Calculated properties

According to DFT (r2SCAN), TlLuS2 [R-3m] has a mean electron effective mass of 0.80 electron masses.

According to DFT (r2SCAN), Pb4AlSb3O13 [R3m] has a mean electron effective mass of 0.29 electron masses.

According to r²SCAN+rVV10, CuZnSn3P5 [C2] has a mean electron effective mass of 0.08 electron masses.

According to r²SCAN+rVV10, Cu2PtBr6 [P-31m] has a mean electron effective mass of 0.53 electron masses.